Simulation summary

crystal	symmetry	case	functional	calculated smallest direct gap [eV]
GeSiO4	P63	at 9 GPa	WC	4.573
CuGaPCl	R3m, #160	-	DFT-PBE	1.323
Ge7Si5	C2	-	DFT-PBE	0.649
ZrSi$_{2}$N$_{4}$	Pm, #6	-	PBE0@PBE	4.295